DFT results

Q: What does BEEF-vdW give for Al substituting for Ti (3-fold site) in Ti8C5 (R-3m) (1 in 16)?
A: The density of states within about 0.4 eV of the Fermi energy is 0.504 states/eV per atom.

Task: estimate the r2SCAN result for an orthorhombic Sc3CoAg2(0 1 0) slab (Cmmm) (20.5 Å film).
Answer: surface energy γ 1.38 J/m2